Computed values

formula, system, method, remark, desorption energy of the gaseous product [eV]
(0001) face of β-Si₃N₄ bearing 6.0 NH₂ and 6.0 NH per 100 Å², "reaction N-H* + Sn(iPr)(NMe2)3 → N-Sn(iPr)(NMe2)2* + HNMe2 (first ligand exchange), periodic cell with a 1.50 nm² cross section", r²SCAN+rVV10, not checked against measurements; includes a rearrangement after desorption, -0.39